First-principles data

DFT (r2SCAN) predicts that Sn2PbO4 (space group P42/mbc) has a direction-averaged hole mass mh (harmonic mean) of 0.977 m₀, a modulus of rigidity (Hill average) of 17.01 GPa, a VRH Young's modulus of 46.01 GPa, a C11 of 57.44 GPa, a C12 of 51.86 GPa and a C13 of 33.22 GPa.
PET-OMat-S+D3(BJ) (machine-learned potential) predicts that the As(S) defect (site 3 of 4) in WSSe (space group No. 156) (1 of 12 replaced) has a ΔE_sub of 1.70 eV.
DFT (r2SCAN) predicts that the TaWN₂ (112̄0) surface (space group No. 156) (film thickness 7.6 Å) (remark: doubtful: it includes the strain energy of another functional's geometry) has a surface energy γ of 1.19 J/m2.
PBE+D3(BJ) gives a sheet of HfSSe (space group P3m1) (2 layers) a cleavage energy Ecl of 0.43 J/m2.
DFT (PBE) predicts that the neutral Fᵢ defect in α-LiAlO₂ (space group No. 166) (28 atoms per supercell) has a net magnetic moment of the simulation cell (spin only) of 1 μB and a highest spin magnetic moment among all atomic sites of 0.424 μB.
DFT (r2SCAN) gives the IrNiGaBi (100) surface (space group No. 31) (film thickness 7.8 Å) a near-Fermi-level density of states (DOS, window half-width ≈ 0.2 eV) of 0.505 states/eV per atom.
DFT (PBE) predicts that LaPd₂Si₂ (space group No. 139) has a mean atomic volume of 18.5 Å3/atom.
DFT (PBEsol) predicts that the (10-10) surface of MnPdGe (space group P-62m) (4.1 Å film) has a net magnetization of 1.33 μB/atom.
DFT (PBE) gives the neutral Oᵢ defect in ZnIn₂Se₄ (space group No. 82) ((001)-oriented, in-plane biaxial strain of -1%, supercell size 35 atoms) a largest displacement magnitude among host-lattice atoms of 0.512 Å.
DFT (r2SCAN) predicts that the Ge(Ga) defect in calcite-type GaBO₃ (1 of 8 replaced) has a net magnetic moment of the simulation cell (spin only) of 1 μB and a highest spin magnetic moment among all atomic sites of 0.260 μB.
PET-OMat-S (machine-learned potential) predicts that the neutral Co(Al) defect in CoAl (space group No. 166) (32-atom host supercell, Co-rich regime) has an E_f of 0.03 eV.
DFT (r2SCAN) gives the CrNb₂CN₂ (010) surface (space group No. 44) (film thickness 6.5 Å) a net magnetization of 0.44 μB/atom.